Calculated properties

[r2SCAN on r2SCAN+rVV10 geometries] m-ZrO2 (-111) slab in vacuum (P21/c, 6 cation layers), bare, doped with 1 Al for Zr and 1 F for O per 44 Å² cell, dopants in the outermost cation layer (remark: the same calculation in r2SCAN+rVV10 missed its lab check): Al segregation energy with respect to the middle of the slab (negative values favor segregation) = -1.016 eV per Al